Calculated properties

Compound & Space group & Case & Functional & Remark & Result \\
\hline
Ru & Pm-3n & - & LAK & - & electronic density of states near the Fermi level (within about 0.2 eV) 1.279 states/eV per atom \\
SrSiF$_6$ & R-3 & - & DFT-PBEsol & - & heat of formation -3.60 eV/atom \\
LaZn$_4$Ga$_2$ & Cmmm & - & DFT-r2SCAN & - & mean atomic volume 18.0 Å³/atom \\
MnB$_4$ & Immm & - & WC & - & magnetization M 0.10 μB/atom \\
ZrMn$_2$Zn$_3$ & P4/mmm & - & r2SCAN-L & - & magnetization M 0.00 μB/atom \\
Ca2IrZnC & P4/mmm & - & DFT-r2SCAN & - & unit-cell parameter a 5.098 Å; unit-cell edge length c 3.845 Å; ρ$_{calc}$ 5.812 g/cc; mean NN distance 2.427 Å; shortest Ir–neighbor distance in the first coordination shell 1.923 Å; distance from iridium to the furthest atom in its first coordination sphere 1.923 Å \\
MnFe$_3$B$_4$ & C2/c & - & DFT-HSE06 & doubtful: it includes the strain energy of another functional's geometry & heat of formation -0.13 eV/atom \\
Mn2Al & I4/mmm & -1% biaxial strain in the (110) plane & DFT-r2SCAN & - & electronic density of states near the Fermi level (within about 0.2 eV) 0.910 states/eV per atom; avg. Fermi velocity v$_F$ 2.307 10⁵ m/s; energy relative to the unstrained structure 3.313 meV atom⁻¹; half-trace of the in-plane stress tensor (compression negative) -4.878 GPa \\
Ru$_2$Si$_3$ & P-3m1 & - & DFT-r2SCAN & - & heat of formation -0.38 eV/atom \\
Ru3Ge4 & R-3m & - & SevenNet-l3i5 (machine-learned potential) & without LO-TO splitting & highest-frequency Γ mode without LO–TO splitting 244 cm⁻¹ \\
In$_3$AsSb$_2$ & P-3m1 & P-3m1 site ordering, fraction of unlike pairs = 33% & DFT-r2SCAN & - & unit-cell parameter a 4.166 Å; unit-cell edge length c 10.57 Å; ρ$_{calc}$ 6.928 g/cc; mean NN distance 2.939 Å \\
RuCoNiCu$_2$Al$_5$ & Amm2 & -3.6% strain along the [001] axis, no transverse cell relaxation & DFT-r2SCAN & - & electronic density of states near the Fermi level (within about 0.2 eV) 0.237 states/eV per atom; degree of spin polarisation around E$_F$ 9.06 %; largest local spin magnetic moment μ$_{spin}$ 0.632 Bohr magnetons \\
LaCoNb$_2$O$_7$Br & P4/mmm & (001) plane strained biaxially by -0.75% & PET-OMat-S (machine-learned potential) & - & energy relative to the unstrained structure 1.048 meV atom⁻¹; half-trace of the in-plane stress tensor (compression negative) -1.439 GPa \\
Mo$_2$VTe$_6$ & C2/m & - & rev-vdW-DF2 & - & magnetization M 0.18 μB/atom \\
C$_6$H$_4$ClNO & P2$_1$ & (100) plane strained biaxially by +2% & r2SCAN+D3(BJ) & - & energy relative to the unstrained structure 0.493 meV atom⁻¹; half-trace of the in-plane stress tensor (compression negative) 0.300 GPa \\
C6H2B2F2Se4 & P-1 & - & HSE06+D3(BJ) & - & wavenumber of the lowest-lying optical phonon at the Brillouin zone centre (negative if imaginary) 29.52 cm⁻¹ \\
InAl$_2$BAs$_4$ & Cm & - & LAK & - & CBM effective mass 0.21 m₀ \\
RhCu$_4$Al$_5$ & C2/m & (010) plane strained biaxially by +1.5% & PET-OMAD-S (machine-learned potential) & - & energy relative to the unstrained structure 4.456 meV atom⁻¹; half-trace of the in-plane stress tensor (compression negative) 3.334 GPa \\
Ba$_2$CaTaSe$_6$ & C2/m & - & SevenNet-0 (machine-learned potential) & - & mean atomic volume 30.3 Å³/atom \\
HgCoS2 & R-3m & - & DFT-r2SCAN & - & heat of formation -0.31 eV/atom \\
C$_3$Si & Imm2 & - & DFT-PBEsol & - & calculated VBM–CBM gap 0.00 eV \\
AuInSn$_4$ & I-4m2 & with the lattice vectors of AuAgSn$_4$ & WC & - & electronic density of states near the Fermi level (within about 0.2 eV) 0.518 states/eV per atom \\
AgIn$_3$P$_2$Te$_2$ & P-4m2 & - & N12 & - & heat of formation -0.17 eV/atom \\
C$_{13}$H$_{10}$N$_4$S$_5$ & C2 & - & RS-DDH & - & calculated VBM–CBM gap 1.72 eV \\